Calculated properties

PBEsol predicts that the (100) orthorhombic Rh2Pt surface in #62 (8.1 Å thick layer) has a work function of 4.93 eV. CHGNet 0.3.0 (machine-learned potential) predicts that tetragonal V4Ru4Ir5 in #87 (remark: doubtful: it relaxed to a cell whose proportions differ from the given one's by over 8%) has a volume per atom of 14.0 Å3/atom. r2SCAN predicts that monoclinic VNi4Al in #12 has a Debye temperature from elastic wave velocities of 481.7 K. r2SCAN+rVV10 gives a 2D form of monoclinic ZrPtSSe3 in #8 (1L) (remark: doubtful: it includes the strain energy of another functional's geometry) a formation energy from the elements of -0.89 eV per atom.